Calculated properties

r2SCAN+rVV10 gives a (11-20)-oriented surface of hexagonal VNbTa2N4 (P-6m2) (film thickness 7.2 Å) (remark: doubtful) a net magnetic moment of 0.1 μB/atom.
DFT (PBEsol) gives the (110) surface of NbPd3Zn2 (P4/mmm) (6.0 Å film) a surface energy of 1.9 J/m2.